DFT results

Task: estimate the DFT-r2SCAN result for the (110) TiPd3Al surface [Cmcm] (Pd termination above Al).
Answer: work function φ 4.5 eV

Task: estimate the DFT-r2SCAN result for the (110) Sm9Ga4 surface [I4/m] (Ga termination above Sm and Sm).
Answer: work function φ 3.1 eV

Q: What does DFT-r2SCAN give for the (100) Co2MnAl surface [Fm-3m] (MnAl termination above 2 Co)?
A: The work function φ is 3.7 eV.

Q: What does DFT-r2SCAN give for the (110) surface of Sr6ScRu2O12 [C2/m] (ending in Sr over O and ScO)?
A: The work function φ is 2.7 eV.

Q: What does DFT-r2SCAN give for the (0001) Fe6Ga2B surface [P-62m] (Fe3B termination above Fe3Ga2)?
A: The work function φ is 3.7 eV.

Q: What does DFT-r2SCAN give for the (001) C11b Zr2Pd surface (Zr termination above Zr)?
A: The work function φ is 3.6 eV.

Task: estimate the r2SCAN+rVV10 result for the (100) SrBi3 surface [Pm-3m] (a half-occupied layer of Bi termination above SrBi).
Answer: work function φ 4.1 eV

Q: What does DFT-r2SCAN give for the (10-14) Zr2NiP2 surface [P6_3/mmc] (P termination above Zr)?
A: The work function φ is 4.0 eV.